First-principles data

adsorbate-free Ru(0001) against model SiOCH (methylated a-SiO2, 2.8 Si-bound CH3 and 1.4 OH per square nanometre), initial uptake of tricarbonyl(1,3-cyclohexadiene)ruthenium after the inhibitor butylphosphonic acid (100 Pa; a full layer wherever it stays), precursor at 10 Pa / transition-state theory on optB88-vdW//r2SCAN+rVV10 (no better than guessing on published processes) (remark: r2SCAN+rVV10 missed its lab check on sticking probabilities; first steps on ideal surfaces, not a film's selectivity; one patch of a glass that a learned potential made; the slab may have a lower form; this approach missed its lab check on selectivity; uptake on Ru(0001) is rough; uptake on SiOCH may be too high) / log10 uptake rate on Ru(0001) minus log10 uptake rate on SiOCH at 150 °C: -45.8 / log10 uptake rate on Ru(0001) minus log10 uptake rate on SiOCH at 250 °C: -37.3